DFT results

* Cs2FI [P4/mbm, no. 127], S(I), 1 of 8 replaced: DFT (r2SCAN) net μ_spin per cell 0.999 Bohr magnetons, maximum local spin moment 0.505 Bohr magnetons
* MnO [R-3m, no. 166], neutral V(Mn), 28 atoms/cell: vdW-DF net μ_spin per cell 3 Bohr magnetons, maximum local spin moment 4.389 Bohr magnetons
* N2OSi2 [Cmc21, no. 36], neutral V(Si), 30 atoms/cell: DFT (r2SCAN) net μ_spin per cell 4 Bohr magnetons, maximum local spin moment 0.642 Bohr magnetons
* BrHgPSr [Pmm2, no. 25], Se(P), 1 of 8 replaced: DFT (PBE) (remark: doubtful: the moment doesn't fit the electron count, so bands are partly filled on this k-mesh) net μ_spin per cell 0.819 Bohr magnetons, maximum local spin moment 0.088 Bohr magnetons
* M'-O4TaY, N(O) (3-fold site), 6.25% N doping: DFT (r2SCAN) net μ_spin per cell 1 Bohr magnetons, maximum local spin moment 0.591 Bohr magnetons
* ordered BiSbSe1.5Te1.5 [Cm, no. 8], neutral V(Sb) (site 2 of 2), 30 atoms/cell: PBE+D3(BJ) (remark: doubtful) net μ_spin per cell 0.216 Bohr magnetons, maximum local spin moment 0.019 Bohr magnetons
* Ga5AlN6 [P3m1], Si substituting for Ga (site 2 of 5), 20% Si: r²SCAN+D3(BJ) (remark: doubtful: the moment doesn't fit the electron count, so bands are partly filled on this k-mesh) net μ_spin per cell 0.586 Bohr magnetons, maximum local spin moment 0.179 Bohr magnetons
* Br4K2Pt [P4/mmm, no. 123], neutral Pt(Br), biaxially strained by +2.4% in the (001) plane (ordered-cell indices), supercell of 28 atoms: AM05 net μ_spin per cell 1 Bohr magnetons, maximum local spin moment 0.613 Bohr magnetons
* Al4P3As [R3m], neutral As interstitial, 48-atom cell: DFT (r2SCAN) net μ_spin per cell 1 Bohr magnetons, maximum local spin moment 0.272 Bohr magnetons
* LuFe2 [Fd-3m], Zn substituting for Fe, 1 in 16: DFT (PBE) (remark: doubtful) net μ_spin per cell 24.2 Bohr magnetons
* Na2PtO3 [Fddd], Ga substituting for Pt, 1 in 4: DFT (PBE) (remark: doubtful: the moment doesn't fit the electron count, so bands are partly filled on this k-mesh) net μ_spin per cell 0.756 Bohr magnetons, maximum local spin moment 0.158 Bohr magnetons
* AlMnO3 [P-1, no. 2], N(O) (site 2 of 3), 1 of 18 replaced: DFT (r2SCAN) net μ_spin per cell 1 Bohr magnetons, maximum local spin moment 3.222 Bohr magnetons
* SSeSn [P3m1, no. 156], P(Se) (site 2 of 3), 1 of 12 replaced: PBE+D3(BJ) (remark: doubtful: the moment doesn't fit the electron count, so bands are partly filled on this k-mesh) net μ_spin per cell 0.778 Bohr magnetons, maximum local spin moment 0.109 Bohr magnetons
* MnNi2O6Ti [R3, no. 146], Pb(Ni) (site 1 of 2), 1 of 8 replaced: DFT (PBEsol) net μ_spin per cell 2 Bohr magnetons, maximum local spin moment 2.456 Bohr magnetons
* Al7P4As3 [R3m], neutral As vacancy (site 3 of 3), 42-atom cell: PBEsol+D3(BJ) (remark: doubtful) net μ_spin per cell 0.002 Bohr magnetons, maximum local spin moment 0.000 Bohr magnetons
* NiO [R-3m, no. 166], Cu(Ni), 1 of 14 replaced: DFT (PBEsol) net μ_spin per cell 1 Bohr magnetons, maximum local spin moment 1.258 Bohr magnetons
* FK2O3P [Pnma, no. 62], neutral V(K) (8-fold site), 28 atoms/cell: r²SCAN+D3(BJ) net μ_spin per cell 1 Bohr magnetons, maximum local spin moment 0.139 Bohr magnetons
* rocksalt NSc [Fm-3m, no. 225], C(N), 1 of 16 replaced: DFT-LDA (remark: doubtful) net μ_spin per cell 0.497 Bohr magnetons, maximum local spin moment 0.107 Bohr magnetons
* ordered In0.5Ga0.5Se [P3m1, no. 156], P(Se) (site 3 of 4), 25% P doping: DFT-LDA (remark: doubtful) net μ_spin per cell 0.072 Bohr magnetons, maximum local spin moment 0.019 Bohr magnetons
* LaLiOS [P4/nmm, no. 129], Hf(La), 25% Hf doping: WC (remark: doubtful) net μ_spin per cell 0.123 Bohr magnetons, maximum local spin moment 0.063 Bohr magnetons
* Ga4P2AsSb [R3m], Sn substituting for Sb, 1 in 4: DFT (PBE) (remark: doubtful: the moment doesn't fit the electron count, so bands are partly filled on this k-mesh) net μ_spin per cell 0.630 Bohr magnetons, maximum local spin moment 0.061 Bohr magnetons
* 4H-S2Sn, P(S) (site 2 of 2), 1 of 16 replaced: PBE+D3(BJ) (remark: doubtful) net μ_spin per cell 0.904 Bohr magnetons
* S2Se2SnZr [P3m1, no. 156], Ga(Sn), 1 of 4 replaced: hybrid DFT (HSE06) (remark: doubtful) net μ_spin per cell 0.000 Bohr magnetons, maximum local spin moment 0.001 Bohr magnetons
* ordered Ge0.25Si0.75O2 [Cmmm, no. 65], Sb(Si) (site 1 of 2), 1 of 6 replaced: hybrid DFT (HSE06) (remark: doubtful) net μ_spin per cell 0.000 Bohr magnetons, maximum local spin moment 0.000 Bohr magnetons
* ordered Hf0.5Zr0.25Ti0.25O2 [Pm, no. 6], In(Hf) (site 1 of 2), 1 of 4 replaced: revPBE net μ_spin per cell 1 Bohr magnetons, maximum local spin moment 0.350 Bohr magnetons
* scheelite-type AgO4Re, neutral V(Ag), 48 atoms/cell: DFT (PBEsol) net μ_spin per cell 1.002 Bohr magnetons, maximum local spin moment 0.108 Bohr magnetons
* HSeY [P-6m2, no. 187], neutral V(Y), 24 atoms/cell: LAK (remark: doubtful: the moment doesn't fit the electron count, so bands are partly filled on this k-mesh) net μ_spin per cell 2.631 Bohr magnetons, maximum local spin moment 0.160 Bohr magnetons
* GaAlNP [P3m1], neutral P interstitial, under +0.8% of biaxial strain in the (0001) plane, 32-atom cell: BLYP (remark: doubtful: the moment doesn't fit the electron count, so bands are partly filled on this k-mesh) net μ_spin per cell 0.863 Bohr magnetons, maximum local spin moment 0.187 Bohr magnetons
* Al2AsSb [P-4m2], neutral As vacancy, 32-atom cell: DFT (PBE) (remark: doubtful) net μ_spin per cell 0.251 Bohr magnetons, maximum local spin moment 0.028 Bohr magnetons
* Al2N3Sc [P-3m1, no. 164], S(N) (next to 1 Al and 4 Sc), 1 of 18 replaced: PW91 (remark: doubtful: the moment doesn't fit the electron count, so bands are partly filled on this k-mesh) net μ_spin per cell 0.750 Bohr magnetons, maximum local spin moment 0.094 Bohr magnetons
* Al4GeO8 [C2/m], neutral Al vacancy (4-fold site), 26-atom cell: DFT (PBEsol) net μ_spin per cell 3 Bohr magnetons, maximum local spin moment 0.545 Bohr magnetons
* BaBe3O4 [P-62c], neutral Be vacancy (3-fold site), 64-atom cell: DFT (r2SCAN) net μ_spin per cell 2 Bohr magnetons, maximum local spin moment 0.426 Bohr magnetons